With HISS, we obtain for Al5AgCo4 (1 1 0) [P4/mmm] (6.0 Å thick film) a calculated band gap of 0.00 eV. With PBEsol+D3, we obtain for the point defect As(Se) in a sheet of Sn3S4Se2 (x_As = 25%) (remark: doubtful) a workfunction of 6.14 eV.